Computed values

cubic perovskite RbCaH3 | hybrid DFT (HSE06) | computed bandgap energy: 4.46 eV
orthorhombic thallium fluoride TlF (Cmcm) | hybrid DFT (HSE06) | computed bandgap energy: 2.88 eV
monoclinic Ti2O3(OH)2·2H2O (C2/m) | r²SCAN+rVV10 | computed bandgap energy: 3.24 eV
spinel HgAl2Se4 | DD-r²SCANH with spin-orbit coupling | computed bandgap energy: 1.47 eV